First-principles data

Task: estimate the HSE06 result for SrInS<sub>2</sub>Cl in C2/m, No. 12 (on the lattice of SrBiS2Cl).
Answer: calculated band gap 2.23 eV

Q: What does HSEsol+SOC give for ordered LaPtSb<sub>0.25</sub>P<sub>0.75</sub> in Imm2, No. 44?
A: The calculated band gap is 0.00 eV.

Measurements on unstrained Ag2ZnSiS4 (Pc) find an optical gap of 3.28 eV.
Task: estimate the LDA result for Ag2ZnSiS4 in Pc (-1.5% biaxial strain in the (010) plane).
Answer: calculated band gap 1.69 eV

Task: estimate the HSE06 result for ordered Ba<sub>0.5</sub>Sr<sub>0.5</sub>Cu in P4/mmm, No. 123.
Answer: calculated band gap 0.00 eV